{"formula": "MoO9W2", "sg": "Cmmm, no. 65", "case": "+1.5% axial strain in the [001] direction", "xc": "revPBE", "calculated E_g^dir [eV]": 1.003}
{"formula": "ordered Na0.5Li0.5O", "sg": "P6_3/mmc, no. 194", "xc": "HSEsol", "calculated E_g^dir [eV]": 4.360}
{"formula": "CdMgSSe", "sg": "Pmm2, no. 25", "xc": "LDA", "calculated E_g^dir [eV]": 1.397}
{"formula": "ZrPtS4", "sg": "P2/m", "case": "-3% biaxial strain in the (100) plane, other dimensions held", "xc": "GW (G0W0 from PBEsol)", "calculated E_g^dir [eV]": 1.023}
{"formula": "ordered Sn0.5Si0.5C", "sg": "R3m, no. 160", "xc": "LDA", "calculated E_g^dir [eV]": 2.181}
{"formula": "cadmoselite (CdSe)", "xc": "PBEsol0", "calculated E_g^dir [eV]": 1.731, "observed": "band gap = 1.75 eV (hexagonal)"}
{"formula": "LiNO2", "sg": "Imm2, no. 44", "xc": "r²SCAN", "calculated E_g^dir [eV]": 2.586}
{"formula": "1T-SSeSn", "case": "+1% biaxial strain parallel to (0001), zero out-of-plane strain", "xc": "GW (G0W0 from PBE)", "calculated E_g^dir [eV]": 1.606}
{"formula": "MgSiO3", "sg": "R3c", "case": "-2.4% uniaxial strain along [1-100]", "xc": "LDA (VWN)", "calculated E_g^dir [eV]": 5.621, "observed": "unstrained MgSiO3 (enstatite, Pbca): band gap = 8.8 eV (300 K, normal-incidence specular reflectance)"}
{"formula": "BiKO6Sn2", "sg": "Amm2, no. 38", "case": "at p = 8 GPa", "xc": "PBE0@PBE", "calculated E_g^dir [eV]": 5.473}
{"formula": "CaO3Ti", "sg": "R3m, no. 160", "xc": "HSE06", "calculated E_g^dir [eV]": 4.657, "observed": "CaO3Ti (orthorhombic perovskite, Pnma): smallest direct gap = 3.5 eV (Gamma-Gamma, approximate)"}
{"formula": "cubic perovskite F3KZn", "xc": "PBEsol", "calculated E_g^dir [eV]": 5.541}